DFT results

compound & system & theory & Y-O Wiberg bond order (bond to the leaving group) \\
\hline
third transition state for cleavage of the Y–O bond in the Y$_2$O$_3$ cluster model YF$_2$(H$_2$O)-OY(OH)$_2$(H$_2$O) by HF$_2$⁻ in aqueous solution & 3 further explicit waters, etchant at 1 mol/L, a path on which the metal first binds the new group; at this point: Y-O breaks & ωB97M-V/SMD//B3LYP-D4 & 0.10 \\